## 4H-silicon carbide, Pb_{C}, substitutional site 2b, coordination number 4 with Si ligands, mean bond length at the site 1.88 Å
DD-RSH-CAM results
emission width at 300 K (electron capture at charge +1): 0.42 eV

## the gas-phase abstraction Rh(acac)3 + H → Rh(CH3C(O)CHC(CH2)O)(acac)2 + H2, acac: acetylacetonate
ωB97X-D3(BJ) results
Hirshfeld charge on the Rh in the first product: 0.56 e
H-H distance (new bond in the second product): 0.76 Å
H-H Mayer bond order (new bond in the second product): 1.00

## (101) face of alpha-cristobalite SiO2 carrying 4.9 hydroxyls per square nanometre as single silanols, O atom (in H3O3Si; bonded to O and Si) of the adsorbed product of the step O-SiH3* + O3 → O-SiH2(OOOH)* (earlier: SiH3(NiPr2) binds at O-H and loses NiPr2 as HNiPr2), θ = 0.61 nm⁻²
HSE06 ΔSCF on r2SCAN+rVV10 geometries results
remark: not checked against measurements; the product may have lower forms
core-level O 1s binding-energy shift (relative to O bonded to O in gaseous O3): -2.82 eV

## antipolar Pbca ZrO2 (211) slab in vacuum (5 cation layers), indexed with a = 10.1 Å, b = 5.3 Å, c = 5.1 Å, clean slab biaxially strained by -1.5%
one-shot HSE06 on r2SCAN+rVV10 orbitals and geometries results
remark: not checked against measurements
surface energy (mean of both faces, relative to the equally strained crystal): 1.06 J/m²
energy relative to the bulk monoclinic (P21/c) phase without strain: 364.4 meV per cation
energy of the equally strained crystal that it was cut from relative to the bulk monoclinic (P21/c) phase without strain: 71.7 meV per cation

## F⁻ formation from gaseous CF2Cl2 by electron-induced ion-pair dissociation, leaving CFCl2⁺
r2SCAN-D4//ωB97X-D3(BJ) results
remark: not checked against measurements
thermochemical threshold energy at 0 K: 9.69 eV

## monoclinic hafnium oxide, B_{Hf}, charge -1, C1 symmetry, local vibrational mode: the 2nd highest of 3
RPBE at r2SCAN's lattice results
remark: its lab check passed, but had no case like this
harmonic wavenumber: 1134 cm-1

## an isolated pair of neutral Li and Ti atoms, lowest electronic state found, spin-unrestricted
scalar-relativistic r2SCAN results
expectation value of S² (2.2 Å apart): 3.84

## O vacancy plus added H and F near the interface between amorphous HfO2 and the amorphous InGa3Zn2O8 beneath it, depth in a-InGa3Zn2O8 = 0.7 Å, relative to interface 1
HSE06 hybrid DFT results
remark: one site in one model; the passivant doesn't stay bonded at the defect
net spin moment (charge state +1): 1 μB
largest Hirshfeld spin of one atom, on Ga (charge state +1): 0.31 μB

## gas-phase dissociative ionization e⁻ + 2-C5F8 → CF3CCCF2⁺ + CF3 + 2 e⁻, parent molecule: octafluoro-2-pentyne
ωB97M-V//ωB97X-D3(BJ) results
thermochemical threshold energy at 0 K: 12.19 eV

## amorphous Nb2O5, one Ar atom, at one cell's bottleneck, in a ring of 7 Nb and 7 O atoms, centred 1.86 Å from the nearest atom of the undisturbed glass, closest contact Ar to O 2.46 Å
r2SCAN+rVV10 results
remark: a learned potential made the glass; bonds of the glass change
length of the hop over the barrier: 6.3 Å
largest net move of an atom of the glass in the hop over the barrier: 1.9 Å
barrier of that single hop from its shallower side (at coarser settings): 0.85 eV
barrier of that single hop from its deeper side (at coarser settings): 2.46 eV

## diamond cubic Si [Fd-3m], interstitial Nb, net spin 2 μB at charge +1 and 1 μB at charge 0
DD-r2SCAN results
remark: such barriers missed their lab check, and real ones can be far lower
Marcus capture barrier (electron capture at charge +1): 0.86 eV
Marcus capture barrier (hole capture at charge 0): 0.74 eV

## gaseous CrS3, name: chromium trisulfide
CCSD(T)//ωB97X-D3(BJ) results
remark: not checked against measurements; not a one-electron transition, so may not be a spectrum's first strong band
vertical electron affinity: 3.57 eV
anion vertical detachment energy: 3.72 eV

## single Co atom on freestanding pristine monolayer 1T-PtSe2
HSE06+rVV10 on r2SCAN+rVV10 geometries results
remark: not checked against measurements
barrier to pass through the sheet from where it lands: 0.89 eV
barrier to pass through the sheet from its deepest site: 1.09 eV

## thermally activated (plasma-free) ALD of MoSi2 on tetragonal MoSi2(112) with Si termination, exposures in the order MoF5, SiH4, H2, doses: 10 Pa for 2 s then 100 Pa for 10 s then 100 Pa for 10 s, with 5 s purges
a mean-field microkinetic model on optB88-vdW//rev-vdW-DF2 (worse than guessing on published processes) results
remark: this model missed its lab check; growth from the precursor alone may be false; saturation is unsure, as dense layers rebuild the surface; unlimited, CVD-like growth from an endless supply of gas, off the film's composition
net Mo growth per cycle (100 °C): 160 atoms/nm²
net Si growth per cycle (100 °C): 0.00 atoms/nm²

## HfO2/SiO2 on Si(001) (model 2), Si dangling bond (backed by two Si and one O) (charge 0; spin moment 1 μB; 0.6 Å into the Si from the Si/SiO2 interface at the channel's lower face; nearest its centre are Si at 0.0 Å, O at 1.6 Å and Si at 2.3 Å) in a stack
PBEsol on HSE06 geometries results
remark: atoms' shifts narrowly missed their lab check; one small model of the interface
initial-state Si 2p binding-energy shift caused by the defect (one atom 0.0 Å from the defect's centre): 0.13 eV
initial-state O 1s binding-energy shift caused by the defect (one atom 1.6 Å from the defect's centre): 0.09 eV
initial-state Si 2p binding-energy shift caused by the defect (mean over 2 atoms 2.3 Å from the defect's centre): 0.07 eV
initial-state Si 2p binding-energy shift caused by the defect (one atom 3.2 Å from the defect's centre): 0.02 eV
initial-state Si 2p binding-energy shift caused by the defect (one atom 3.6 Å from the defect's centre): 0.01 eV
initial-state Si 2p binding-energy shift caused by the defect (one atom 3.7 Å from the defect's centre): 0.01 eV

## scandium trialuminide [Pm-3m, No. 221], V_Al–Cl complex, Cl coordinated by 8 Al and 4 Sc, vacancy formation energy included, Cl referenced to Cl2 gas and removed Al to elemental Al
RPBE on rescaled r2SCAN geometries results
remark: not checked against measurements
solution energy (without zero-point energy): 1.56 eV
solution energy (with zero-point energy from r2SCAN): 1.56 eV

## gaseous OsO, name: osmium monoxide
r2SCAN-D4//ωB97X-D3(BJ) results
remark: not checked against measurements; a ground state's spin is unsure; lacks the spin-orbit correction
adiabatic ionization energy: 8.79 eV
vertical electron affinity: 1.52 eV
adiabatic electron affinity: 2.05 eV

## pristine ruthenium (0001) substrate, O atom (in C3NiO3; bonded to C; O-C 1.17 Å; one of 2 alike) of the adsorbed product of the step Ni(CO)4 → Ni(CO)3* + CO*, θ = 0.99 nm⁻²
r2SCAN on r2SCAN+rVV10 geometries results
remark: the product may have lower forms
Bader charge of O (ground state): -1.12 e
Bader charge of O (with the core hole, counting its charge): -0.73 e
adsorbate's gain of Bader electrons with the core hole (which overstates the charge transfer): 0.96

## amorphous In-Ga-Zn oxide (In:Ga:Zn = 2:1:1), O atom (bonded to 3 In and 1 Zn; 2.63 Å from the defect) at an O vacancy (charge +2; the missing O was bonded to 3 In; nearest metals In at 2.2 Å, In at 2.5 Å, Ga at 2.7 Å, Zn at 2.7 Å and Zn at 2.8 Å)
r2SCAN meta-GGA results
remark: not checked against measurements; a learned potential made the glass; includes a lasting rearrangement of the glass; without the cell's charged background, about 0.2 eV higher per unit of positive charge; with the core hole its sign may differ
initial-state O 1s binding-energy shift (relative to its element's mean in the defect-free film): 0.37 eV
initial-state O 1s binding-energy shift (relative to the same atom without the defect): 0.37 eV

## amorphous InGaZnO4 quenched at 270 K/ps, O atom (bonded to 1 In, 1 Ga and 1 Zn; 3.46 Å from the defect) at an O vacancy holding one H (charge +1; as H on metal; the missing O was bonded to 2 In and 1 Zn; nearest metals Zn at 1.9 Å, In at 2.1 Å, In at 2.3 Å, Ga at 3.2 Å and Ga at 3.3 Å)
HSE06 on r2SCAN geometries results
remark: such values missed their lab check; a learned potential made the glass
quadrupole coupling C_Q of ¹⁷O: 4.59 MHz

## MoO2Cl2 adsorbate on Mo(111)
RPBE//rev-vdW-DF2 results
remark: the same calculation in rev-vdW-DF2 missed its lab check on binding energies; some starts fell apart, so it may be short-lived
harmonic free energy of adsorption at 10 Pa (200 °C): -2.79 eV
harmonic free energy of adsorption at 10 Pa (300 °C): -2.50 eV
harmonic free energy of adsorption at 10 Pa (400 °C): -2.21 eV

## Cu2As [P4/nmm, No. 129]
DFT (PBEsol) results
remark: not checked against measurements
squared Drude plasma energy (along a): 45.6 eV²
squared Drude plasma energy (along c): 31.4 eV²

## the gas-phase reaction Al(CH3)ClF → AlClF + CH3
RPBE//PBE0-D3(BJ) results
remark: not checked against measurements
reaction enthalpy at 298 K: 312.8 kJ/mol

## gas-phase reaction NbCl4(OSiMe3) → NbCl4 + OSiMe3
PBE0-D3(BJ) results
Nb-O distance to the leaving ligand in the reactant: 1.795 Å
total Wiberg-Mayer bond order to the leaving ligand: 1.26
relaxed force constant of the bond that breaks: 491 N/m
Bader charge on the leaving ligand in the reactant: -0.39 e
electronic dissociation energy to unrelaxed fragments: 525 kJ/mol